Q: What does GGA-PBEsol give for orthorhombic KMg₃ZnPAs₂ (Pmm2, #25) (remark: doubtful)?
A: The direction-averaged hole mass mh (harmonic mean) is 0.580 m_e.

Task: estimate the r²SCAN+D3(BJ) result for triclinic AlZn₂SbSO₅ (P1, #1).
Answer: direction-averaged hole mass mh (harmonic mean) 1.161 m_e

Q: What does r²SCAN give for cubic MgNbOsGa (F4̄3m, #216)?
A: The direction-averaged hole mass mh (harmonic mean) is 0.451 m_e.

Q: What does OFR2 give for monoclinic PbZn₃TeSSe₂ (Cm, #8)?
A: The direction-averaged hole mass mh (harmonic mean) is 0.701 m_e.

Task: estimate the SOGGA11 result for tetragonal Rb₂HgSe₂ (I4/mmm, #139) (remark: doubtful).
Answer: direction-averaged hole mass mh (harmonic mean) 1.521 m_e

Task: estimate the MS-PBEl result for monoclinic LuScTa₂O₈ (P2, #3) (remark: doubtful).
Answer: direction-averaged hole mass mh (harmonic mean) 2.429 m_e

Q: What does DFT-LDA give for Ti2Pt2GeSi (R3m)?
A: The direction-averaged hole mass mh (harmonic mean) is 0.706 m_e, the VRH shear modulus G is 71.06 GPa, the aggregate Young's modulus Y (VRH) is 188.7 GPa, the elastic constant C11 is 291.8 GPa and the elastic constant C12 is 135.8 GPa.

Task: estimate the HSE result for rhombohedral BaZnS₂O₈ (R3̄, #148) (remark: doubtful).
Answer: direction-averaged hole mass mh (harmonic mean) 2.061 m_e